First-principles data

gaseous Ru(chd)⁺, cation of: (1,3-cyclohexadiene)ruthenium by ωB97M-V//ωB97X-D3(BJ) => lowest-energy spin multiplicity 2
gaseous Fe(C2H4)(CO)3, name: tricarbonyl(ethylene)iron by ωB97M-V//ωB97X-D3(BJ) (remark: a ground state's spin is unsure) => lowest-energy spin multiplicity 3